DFT results

We ran r2SCAN meta-GGA on Sc3Si2 (P4/mbm) and found that its interband ε2 (3 eV) is 12 and its interband ε2 (5 eV) is 9.8. When Ba6Mg7 (R-3m, no. 166) is calculated with r2SCAN meta-GGA, the log moment slope with log volume is 2.59 and the hydrostatic bulk modulus is 16.2 GPa. When Sr2NiIr3Ge4 (P-4m2) is calculated with r2SCAN meta-GGA, the field gradient Vzz (Sr) is 2.61 ×10²¹ V/m², the field gradient's asymmetry (Sr) is 0.50, the quadrupole coupling size (Sr) is 19.2 MHz, the highest NQR line (Sr) is 3.14 MHz, the field gradient Vzz (Ni) is -2.35 ×10²¹ V/m² and the field gradient's asymmetry (Ni) is 0.00. When NaCdPO4 (Pnma, no. 62) is calculated with r2SCAN meta-GGA, the elastic constant (C44) is 37.0 GPa, the elastic constant (C55) is 46.9 GPa and the elastic constant (C66) is 36.6 GPa. We ran r2SCAN meta-GGA on Ca2AcBiO6 (R3, no. 146) and found that its distance to the next valence band is 0.05 eV. When La2Cu4AgGa3 (P-4m2, no. 115) is calculated with r2SCAN meta-GGA, the unscreened plasma energy of free electrons is 4.09 eV, the least unscreened plasma energy over polarisations is 3.32 eV, the lowest plasmon is 12.65 eV, the plasmonic quality −ε1/ε2 at 633 nm is 0.55, the sunlight absorbed by an opaque piece is 35 % and the daylight through a 10 nm film is 35 %. When BiSc8S4 (I4/m, no. 87) is calculated with r2SCAN meta-GGA, the formation energy is -1.34 eV per atom. We ran r2SCAN meta-GGA on V2Co3Pt3 (Pmmm, no. 47) and found that its log moment slope with log volume is 1.86 and its hydrostatic bulk modulus is 205 GPa. When Ca3Ni2Ga9 (Immm, no. 71) is calculated with r2SCAN meta-GGA, the resistivity times mean free path along worst axis is 24.0 ×10⁻¹⁶ Ω m². We ran r²SCAN+rVV10 on C14H30N2O14 (P-1) and found that its elastic constant (C45) is 0.5 GPa, its elastic constant (C46) is 0.7 GPa and its elastic constant (C56) is 2.4 GPa. We ran r2SCAN meta-GGA on WMo (Imma, no. 74) and found that its reflectance (450 nm) is 55 %, its reflectance (550 nm) is 58 %, its reflectance (633 nm) is 57 % and its reflectance (650 nm) is 56 %. When PtCrSe4 (C2/m, no. 12) is calculated with r²SCAN+rVV10, the electrons per atom (filled shells, Pt 5d) is 8.4, the band centre from the Fermi level (filled shells, Pt 5d) is -3.87 eV, the electrons per atom (filled shells, Cr 3d) is 4.8, the band centre from the Fermi level (filled shells, Cr 3d) is -1.88 eV, the electrons per atom (filled shells, Se 4p) is 4.3 and the band centre from the Fermi level (filled shells, Se 4p) is -2.97 eV. When La6SiTe5 (C2/m, no. 12) is calculated with r²SCAN+rVV10, the resistivity times mean free path along worst axis is 25.7 ×10⁻¹⁶ Ω m². We ran r²SCAN+rVV10 shifted to the HSE06 gap on CsGd2Ag3Te5 (Cmcm, no. 63) and found that its refractive index at 589 nm (along a) is 3.47, its refractive index at 589 nm (along b) is 3.43 and its refractive index at 589 nm (along c) is 3.76. When Ba8PdPt3 (R-3m, no. 166) is calculated with r²SCAN+rVV10, the states at the Fermi level is 0.44 per eV per atom. When Zr6P2O (C2/m) is calculated with r2SCAN meta-GGA, the elastic constant (C46) is 4.1 GPa. When Y4FeB14 (P4/mnc) is calculated with r2SCAN meta-GGA, the volume is 10.3 Å³ per atom. We ran r²SCAN+rVV10 on Pb2In3PaTe6 (C2/m, no. 12) and found that its mean Bader basin volume (Pb) is 27.9 Å³, its mean Bader basin volume (In) is 29.1 Å³, its mean Bader basin volume (Pa) is 22.9 Å³ and its mean Bader basin volume (Te) is 40.9 Å³. When LaNiRhAs2 (P4/nmm, no. 129) is calculated with r2SCAN meta-GGA (remark: metallic, and in good metals electrons carry most of the heat), the bulk over shear modulus is 2.11, the longitudinal sound speed is 5.07 km/s, the transverse sound speed is 2.73 km/s, the mean sound speed is 3.05 km/s, the Debye temperature is 349 K and the minimum lattice thermal conductivity is 0.86 W/(m K). When Cs2Mn(SO4)2·6H2O (P21/c, no. 14) is calculated with r²SCAN+U, the mean spins with what they induce (Mn) is 5 μB. When K2C3O5N4 (P21/c, no. 14) is calculated with r²SCAN shifted to the HSE06 gap, the refractive index at 589 nm (at 29° from c) is 1.53, the refractive index at 589 nm (along b) is 2.14 and the refractive index at 589 nm (at 46° from a) is 2.64. We ran r2SCAN meta-GGA on Zr3Mn3Ge2Si (P-62m, no. 189) and found that its formation energy is -0.74 eV per atom. We ran r2SCAN meta-GGA on AcIrH4 (C2/c, no. 15) and found that its elastic constant (C11) is 114 GPa, its elastic constant (C12) is 54.9 GPa, its elastic constant (C13) is 50.6 GPa, its elastic constant (C22) is 109 GPa, its elastic constant (C23) is 52.4 GPa and its elastic constant (C33) is 124 GPa. When SrIr6In6 (Immm, no. 71) is calculated with r2SCAN meta-GGA, the reflectance (450 nm) is 50 %, the reflectance (550 nm) is 58 %, the reflectance (633 nm) is 56 % and the reflectance (650 nm) is 56 %.